HSE06 hybrid DFT run on ferroelectric LiTaO3, Pd_Ta, each chemical potential set to the energy per atom of the pure element (remark: a hybrid suits this metal reservoir poorly; not checked against measurements) finished: formation energy in the -2 charge state with the Fermi level at the valence band maximum = 16.04 eV, formation energy in the -3 charge state with the Fermi level at the valence band maximum = 19.34 eV, formation energy in the -4 charge state with the Fermi level at the valence band maximum = 24.16 eV
r²SCAN on HSE06 geometries run on monoclinic HfO2 (P21/c), Sn on Hf's site next to W on Hf's site, charge -2, spin 1, about C1 symmetry, nucleus: Hf with 7 O at 2.04 to 2.24 Å, 3.39 Å from the atom with the most spin (remark: hardly checked against measurements for such a metal; the isotropic part lacks core polarization) finished: isotropic component of the ¹⁷⁷Hf hyperfine tensor = 8.80 MHz, ¹⁷⁷Hf anisotropic hyperfine parameter b (A∥ = a + 2b) = 0.22 MHz
r2SCAN meta-GGA run on amorphous indium-gallium oxide (1:5 In:Ga), O atom (bonded to 1 In and 3 Ga; 3.78 Å from the defect) at interstitial H (charge +1; as a hydroxyl; nearest metals Ga at 2.3 Å, In at 2.4 Å, Ga at 2.5 Å, In at 2.7 Å and Ga at 2.8 Å) (remark: not checked against measurements; a learned potential made the glass; without the cell's charged background, about 0.2 eV higher per unit of positive charge; with the core hole its sign may differ) finished: initial-state O 1s binding energy relative to the average for oxygen in the defect-free film = 1.13 eV, initial-state contribution to the O 1s binding energy shift, referenced to the same atom with no defect present = 0.03 eV
r²SCAN+rVV10//rev-vdW-DF2 run on the reaction Si2H6* → SiH3SiH2* + H* on Si-terminated IrSi(011) (axes b < a < c) precovered with 5.1 F per nm², 1.57 nm² cell (remark: the same calculation in rev-vdW-DF2 missed its lab check on clean surfaces' barriers; the clean surface's value is doubtful) finished: coverage-induced shift of the transition-state energy from its clean-surface value, both relative to the gas phase = -0.41 eV
optB86b-vdW on r²SCAN geometries run on Re (#194), In_Re (remark: not checked against measurements) finished: In defect formation energy (reference: elemental bulk In) = 1.73 eV
r2SCAN meta-GGA run on zinc-blende InP, P_i, +3 charge state, Td symmetry (remark: further local modes may be missing; may depend on the cell's size and k-points) finished: average distance between the defect P atom and 4 neighboring P atoms = 2.378 angstrom, total magnetic moment (spin contribution) = 0 Bohr magnetons
PBEsol ΔSCF on r²SCAN+rVV10 geometries run on Ge(100)-(2×1):H,OH with one of each on every dimer and all OH along the same edge of the row, F atom (bonded to Ge of the surface; F-surface Ge 1.74 Å) of reacted ClF3 (split into ClF (with no bond to the surface) and 2 × F (on Ge)), θ = 0.78 nm⁻² (remark: not checked against measurements; other products may be lower) finished: F 1s BE shift from the 3-atom average of F bonded to Cl in gas-phase ClF3 = -4.35 eV
DD-PBE0 on HSE06 geometries run on wurtzite AlN, vanadium incorporated on the Al sublattice, charge +1, spin 1/2, about Cs symmetry, nucleus: Al with 4 N at 1.88 to 1.92 Å, 3.12 Å from the atom with the most spin (remark: sensitive to the k-mesh) finished: ²⁷Al nuclear quadrupole coupling constant (NQCC) = 4.04 MHz, atomic spin population (Voronoi partitioning) = 0.001 electrons
optB88-vdW//rev-vdW-DF2 run on the reaction Co(CO)3(NO)* → Co(CO)2(NO)* + CO* on Si-terminated CoSi2(111) precovered with 8.1 H per nm², 1.12 nm² cell (remark: the same calculation in rev-vdW-DF2 missed its lab check on clean surfaces' barriers; counts from the reactant's rearranged layer; the top may be too high, as its layer is in a higher form than the reactant's; the clean surface's value is doubtful) finished: coverage-induced shift of the transition-state energy from its clean-surface value, both relative to the gas phase = 0.09 eV
r2SCAN meta-GGA run on amorphous indium-gallium oxide (1:2 In:Ga), O atom (bonded to 2 In and 1 Ga; 2.78 Å from the defect) at an O vacancy holding one H (charge -1; as H on metal; the missing O was bonded to 2 In and 1 Ga; nearest metals In at 1.6 Å, Ga at 1.8 Å, In at 2.5 Å, Ga at 3.1 Å and Ga at 3.3 Å) (remark: such values missed their lab check; a learned potential made the glass; metals trap two of the electrons, and in HSE06 such forms are almost never as stable as charge +1) finished: NQCC C_Q for ¹⁷O = 4.48 MHz, EFG asymmetry parameter η = 0.84
r²SCAN on HSE06 geometries run on cubic Y2O3 (#206), nearest-neighbor V_O–V_Y pair, charge -2, spin 1/2, on the Y site with 6 O at a mean 2.28 Å, about C1 symmetry, nucleus: O with 4 Y at 2.25 to 2.35 Å, 2.35 Å from the atom with the most spin (remark: in a test radical the isotropic part was over 25% off the all-electron value) finished: isotropic ¹⁷O hyperfine constant A_iso = -12.8 MHz, ¹⁷O dipolar hyperfine coupling T (A∥ = a_iso + 2T) = -2.88 MHz
ωB97X-D3(BJ) run on vapor-phase conversion of Ru(CH3)F4 and Al(CH3)3 into Ru(CH3)2F3 and Al(CH3)2F by exchange of ligands finished: ΔS_rxn at 298 K and 1 bar = 9.1 J/(mol K), ΔZPVE from reactants to products = 2.4 kJ mol⁻¹